Computed values

At the r²SCAN level, Sr₂TcO₄ (I4/mmm) shows a calculated smallest direct band-gap energy Eg,dir of 1.91 eV and a calculated Eg^SOC of 1.47 eV.
At the r²SCAN level, Ti₄FeSb₂ (I4/mcm) shows a largest atom-resolved magnetic moment of 1.75 μB, a magnetization of 0.00 T, an abs((N_↑ − N_↓)/(N_↑ + N_↓)) at EF of 0.00 % and an energetic preference for ferromagnetism over the lowest-lying alternative ordering of -31 meV per magnetic atom.
According to HSE, NaInTe2 (I4/mcm) has a calculated smallest direct band-gap energy Eg,dir of 1.59 eV, a theoretical density of 5.16 g/cm3 and an energy relative to competing phases of 20 meV atom⁻¹.
According to r2SCAN+rVV10, zinc-blende InSb (F4̄3m) has a magnetization M of 0.00 μ_B/atom.